- germanium carbide (space group P3m1): GFN1-xTB (tight binding) (remark: doubtful: it relaxed to a cell whose proportions differ from the given one's by over 8%) atomic volume 13 Å³/atom
- zirconium oxide (space group Pca21), sheared by +4.5% between the [010] and [100] axes: r2SCAN meta-GGA (remark: doubtful) electron effective mass m* 1.91 m_e
- MnZrGe (space group I4/mmm): BEEF-vdW DOS near E_F (about ±0.2 eV) 0.736 states/eV per atom, DOS spin polarization near E_F 5.35 %, max. atomic spin moment m_s 2.171 Bohr magnetons
- sodium hexafluoroiridate(IV) (space group P-31m), (0001) biaxial strain, ε = +1%: HSE06 hybrid DFT net magnetization 0.1 μ_B/atom
- ordered Y2Hf1.5Zr1.5O9 (space group Cm), P = 2.5 GPa: DFT (PBEsol) electron effective mass m* 0.89 m_e
- GaAlSSe2 (space group Pmm2): SG4 atomic volume 27 Å³/atom
- ordered Hg0.4Cd0.6S0.6Te0.4 (space group R3m): DFT (PBEsol) enthalpy of formation -0.4 eV atom⁻¹
- Au3Rb2CsSb2 (space group R-3m): OFR2 photon energy at which the absorption coefficient reaches 10 μm⁻¹ 1.883 eV, spectral reflectance at 589 nm 40.99 %, optical constant n at 589 nm 4.095, k at 589 nm 1.341, optical constant n at 193 nm 1.151, k at 193 nm 1.306
- ordered MoReS3.5Se0.5 (space group P3m1): rVV10 enthalpy of formation -0.6 eV atom⁻¹
- Ge2Te (space group Cmcm), on the lattice of Si2Te: HSE06 hybrid DFT DOS near E_F (about ±0.2 eV) 0.096 states/eV per atom
- Ta2PtS4Se2 (space group C2/m), -1.2% uniaxial deformation along [010]: r2SCAN+D3(BJ) atomic volume 20 Å³/atom
- Co4Nb2Si3 (space group P-3m1): r2SCAN meta-GGA DOS near E_F (about ±0.2 eV) 0.769 states/eV per atom
- CuSiS2Se (space group C2/m), (001) plane strained biaxially by +3.6%, remaining dimensions unchanged: EV93 calculated electronic band gap 0.0 eV
- Al2CuIr (space group Cmme), P = 6 GPa: optB88-vdW atomic volume 13 Å³/atom
- Al4Pt2WTi (space group Pmm2), (001) biaxial strain, ε = -1%: r2SCAN meta-GGA atomic volume 15 Å³/atom
- Ta2C (space group Pnma): DFT (PBEsol) DOS near E_F (about ±0.4 eV) 0.263 states/eV per atom